First-principles data

hexagonal close-packed elemental thallium, +0.5% biaxial strain parallel to (0001); PET-OMAD-S (machine-learned potential) (remark: without LO-TO splitting); top optical phonon 81 cm⁻¹